1. TaRh6Pt5 intermetallic (space group Cmmm), gold at the platinum position (Au_Pt) (site 2 of 3), 1 in 15: vdW-DF-C09 density of states within about 0.4 eV of the Fermi level 1.163 states/eV per atom
2. Hf3GeN2 (space group P63/mmc): r2SCAN density of states within about 0.4 eV of the Fermi level 0.297 states/eV per atom
3. Bi5Se8 (bismuth selenide) (space group F-43m), phosphorus at the selenium position (P_Se) (4-fold site), 12.5% P: r²SCAN+rVV10 (remark: doubtful: the average over energy may be far from the value at the Fermi level itself, and can even change the other way) density of states within about 0.4 eV of the Fermi level 0.425 states/eV per atom
4. Pt3B (platinum boride) (space group P2221), neutral hydrogen in an interstitial position (H_i), 32-atom cell: r2SCAN density of states within about 0.4 eV of the Fermi level 0.402 states/eV per atom
5. Y3Cu2Al intermetallic (space group P4/mmm): HISS density of states within about 0.4 eV of the Fermi level 0.485 states/eV per atom
6. Sc6HfZrO2 (scandium hafnium zirconium oxide) (space group Cm): PBEsol density of states within about 0.4 eV of the Fermi level 1.045 states/eV per atom, shear modulus (Hill average) 51.00 GPa, Young's modulus (Hill average) 129.3 GPa, highest zone-centre vibration of the computed cell 472.7 cm⁻¹, energy of mixing from Sc3ZrO and Sc3HfO in the Cm structure -0.711 meV/atom, Poisson's ratio (Hill average) 0.267
7. Zr2MoRh intermetallic (space group P4/mmm), neutral antisite zirconium on the rhodium sublattice (Zr_Rh), 32-atom cell: r²SCAN+D3(BJ)-ATM+SOC density of states within about 0.4 eV of the Fermi level 0.790 states/eV per atom
8. Y8Te (yttrium telluride) (space group P-62m), neutral vacant yttrium site (Va_Y) (13-fold site), 27-atom cell: r2SCAN density of states within about 0.4 eV of the Fermi level 1.180 states/eV per atom
9. BaMgPdZn intermetallic (space group R3m), neutral palladium interstitial (Pd_i), 32-atom cell: HSE06 density of states within about 0.4 eV of the Fermi level 0.451 states/eV per atom
10. Pd2Bi intermetallic (space group Cmc21): MS-B86bl density of states within about 0.4 eV of the Fermi level 0.363 states/eV per atom
11. Si6C5Ge (space group Pm), phosphorus at the carbon position (P_C) (site 5 of 5), 5% P: PBEsol density of states within about 0.4 eV of the Fermi level 0.113 states/eV per atom
12. Ba2Au6ZnGa intermetallic (space group R-3m), silicon at the gallium position (Si_Ga), 1 in 4: r2SCAN density of states within about 0.4 eV of the Fermi level 0.399 states/eV per atom
13. Ti6Rh7Al16 intermetallic (space group Fm-3m), niobium at the titanium position (Nb_Ti), 1 in 6: rSCAN density of states within about 0.4 eV of the Fermi level 0.431 states/eV per atom
14. TiSnS4 (titanium tin sulfide) (space group Pnc2): PBEsol density of states within about 0.4 eV of the Fermi level 0.235 states/eV per atom
15. potassium hexachloroniobate(IV) (space group P-3m1): optB88-vdW density of states within about 0.4 eV of the Fermi level 0.732 states/eV per atom
16. NbWSe3Te (space group P3m1), Br substituting for Te (site 2 of 2), 1 in 6: r2SCAN density of states within about 0.4 eV of the Fermi level 0.438 states/eV per atom